Simulation summary

Crystal	Space group	Method	Remark	Result
film of cubic Cs2GeF6(111) on hexagonal ZnO(10-10)	-	r²SCAN+rVV10 with HSE06 band edges	-	valence band discontinuity ΔEv (positive if higher in Cs2GeF6) -4.27 eV; conduction band discontinuity ΔEc (positive if higher in Cs2GeF6) 2.00 eV
film of cubic PbTe(100) on trigonal SrSb2O6(10-12)	-	r²SCAN+rVV10 with HSE06 band edges	-	valence band discontinuity ΔEv (positive if higher in PbTe) 3.28 eV; conduction band discontinuity ΔEc (positive if higher in PbTe) -1.19 eV
hexagonal Yb3Si5(10-10) on monoclinic As2Te3(100)	-	r²SCAN+rVV10	-	shortest nearest-neighbor distance across the interface 2.27 Å; interfacial dipole -1.00 eV
a-Ti0.9Al0.1O1.95/GaN insulator-semiconductor interface	-	r²SCAN with hybrid band edges	a learned potential made the glass	ΔEv (hole barrier) 0.929 eV
film of high-temperature BaSiO3(001) on tetragonal AgAlSe2(101)	-	r²SCAN+rVV10 with HSE06 band edges	-	valence band discontinuity ΔEv (positive if higher in BaSiO3) -1.83 eV; conduction band discontinuity ΔEc (positive if higher in BaSiO3) 2.31 eV
Zn0.6875Cd0.3125S0.375Se0.4375Te0.1875–ZnxCd1−xSe (x = 0.5) heterointerface, pseudomorphic on GaAs(001)	-	HSE06 + SOC	-	conduction band discontinuity ΔEc (positive if higher in Zn0.5Cd0.5Se) -0.217 eV; valence band discontinuity ΔEv (positive if higher in Zn0.6875Cd0.3125S0.375Se0.4375Te0.1875) 0.186 eV; calculated band gap of Zn0.6875Cd0.3125S0.375Se0.4375Te0.1875 1.73 eV; calculated band gap of Zn0.5Cd0.5Se 1.70 eV
Pm-3m PdCu3(111) on Fd-3m C(111)	-	r²SCAN+rVV10 with HSE06 band edges	this method failed a lab check: a barrier's change between two metals on one substrate	Ec − EF at the interface 4.48 eV; EF − Ev at the interface 0.829 eV
Im-3m Na(100) on I-42d AgGaS2(101)	-	r²SCAN+rVV10	-	shortest nearest-neighbor distance across the interface 2.62 Å; interfacial dipole -1.64 eV
orthorhombic SiS2(110) on cubic KZnF3(100), lattice match 2	-	r²SCAN+rVV10	-	work of separation 0.302 J m⁻²; shortest nearest-neighbor distance across the interface 2.67 Å; interfacial dipole -1.29 eV
film of tetragonal Sr3Ti2O7(001) on hexagonal WS2(0001)	-	r²SCAN+rVV10 with HSE06 band edges	-	valence band discontinuity ΔEv (positive if higher in Sr3Ti2O7) 0.326 eV; conduction band discontinuity ΔEc (positive if higher in Sr3Ti2O7) 2.27 eV
film of cubic GaAs(110) on rhombohedral KLaS2(10-14)	-	r²SCAN+rVV10 with HSE06 band edges	-	valence band discontinuity ΔEv (positive if higher in GaAs) 1.67 eV; conduction band discontinuity ΔEc (positive if higher in GaAs) -0.474 eV
cubic FeCo(110) on monoclinic Pb2O3(100)	-	r²SCAN+rVV10	-	shortest nearest-neighbor distance across the interface 1.87 Å; interfacial dipole 0.0114 eV
orthorhombic Ru4Si3(001) on cubic ScAl3(100)	-	r²SCAN+rVV10	-	work of separation 3.54 J m⁻²; shortest nearest-neighbor distance across the interface 2.41 Å; contact potential difference Φ(Ru4Si3) − Φ(ScAl3) 0.890 eV
MgCu2-type HfMo2(100) on fcc Cu(100)	-	r²SCAN+rVV10	-	work of separation 3.56 J m⁻²; shortest nearest-neighbor distance across the interface 2.45 Å; contact potential difference Φ(HfMo2) − Φ(Cu) -0.838 eV
In2Se3-tet/PtO2 van der Waals heterostructure	-	r²SCAN+rVV10 with HSE06 band edges	this method failed a lab check: barrier for holes	valence band discontinuity ΔEv (positive if higher in PtO2) -2.56 eV
In0.9375Ga0.0625As0.6875Sb0.3125–AlSb heterointerface, pseudomorphic on GaSb(001)	-	HSE06 + SOC	a layer has next to no gap	conduction band discontinuity ΔEc (positive if higher in AlSb) 1.30 eV; valence band discontinuity ΔEv (positive if higher in In0.9375Ga0.0625As0.6875Sb0.3125) 0.135 eV; calculated band gap of In0.9375Ga0.0625As0.6875Sb0.3125 0.0250 eV; calculated band gap of AlSb 1.46 eV
fcc Cu(111) on rhombohedral ScCl3(0001)	-	r²SCAN+rVV10	this method failed a lab check: work of separation	work of separation 0.287 J m⁻²
face-centered cubic Pt(110) on H-phase Ti2AlN(10-10), lattice match 3	-	r²SCAN+rVV10	-	work of separation 4.67 J m⁻²; shortest nearest-neighbor distance across the interface 2.20 Å; contact potential difference Φ(Pt) − Φ(Ti2AlN) 1.37 eV
ZnSe0.875Te0.125/Hg0.1875Zn0.8125Se on ZnSe0.875Te0.125(001)	-	HSE06 + SOC	-	conduction band discontinuity ΔEc (positive if higher in Hg0.1875Zn0.8125Se) -0.490 eV; valence band discontinuity ΔEv (positive if higher in ZnSe0.875Te0.125) 0.0844 eV; calculated band gap of ZnSe0.875Te0.125 2.07 eV; calculated band gap of Hg0.1875Zn0.8125Se 1.67 eV
CdI2/HfSSe van der Waals heterostructure	-	r²SCAN+rVV10 with HSE06 band edges	this method failed a lab check: barrier for holes	valence band discontinuity ΔEv (positive if higher in HfSSe) 0.481 eV
La2ZnO4	Pnma	r²SCAN	-	r2SCAN-calculated ε_inf 3.88
cubic Tl2PtCl6(100) on tetragonal SnO2(100), lattice match 2	-	r²SCAN+rVV10	-	work of separation 0.201 J m⁻²; shortest nearest-neighbor distance across the interface 2.78 Å; interfacial dipole -0.137 eV
face-centered cubic Pt(110) on rhombohedral RbLaO2(10-14), lattice match 2	-	r²SCAN+rVV10	-	shortest nearest-neighbor distance across the interface 2.09 Å; interfacial dipole 3.52 eV
cubic CoAl(110) on hexagonal La(0001)	-	r²SCAN+rVV10	-	work of separation 2.84 J m⁻²; shortest nearest-neighbor distance across the interface 2.61 Å; contact potential difference Φ(CoAl) − Φ(La) 1.65 eV